| Compound | Space group | Theory | Remark | Result | measured |
|---|---|---|---|---|---|
| Ba3Y2UO9 (barium yttrium uranium oxide) | P63/mmc, no. 194 | DFT (r2SCAN) | - | formation energy from the elements -3.42 eV atom⁻¹ | - |
| BrEuH2O2 | P21/m, no. 11 | r²SCAN+rVV10 | the magnetic order is undecided | net spin moment 1.00 μB/atom | - |
| GdPd2Ge2 (gadolinium palladium germanide) | I4/mmm, no. 139 | DFT (r2SCAN) | - | −ΔE_rxn for N2 uptake 2.23 eV per molecule; N2 uptake by weight in the first reaction step 2.7 % | - |
| sodium beryllium fluoroborate (NaBe2(BO3)F2) | C2, no. 5 | hybrid DFT (HSE06) | - | volume 11.3 Å3/atom | - |
| Cs2ZrCl6 | P-3m1 | r²SCAN+rVV10 | - | mass density 3.52 g/cm^3; E_coh 4.11 eV atom⁻¹ | Cs2ZrCl6 (cubic, Fm-3m): density = 3.33 g/cm³ |
| CI2La2 | R-3m, no. 166 | rev-vdW-DF2 | - | net spin moment 0.00 μB/atom | - |
| intermetallic HfCu | P21/m, no. 11 | DFT (PBE) | - | K0 128 GPa | - |
| Sr3BiI3 (strontium bismuth iodide) | R-3c, no. 167 | hybrid DFT (HSE06) | - | calculated energy band gap 1.07 eV | - |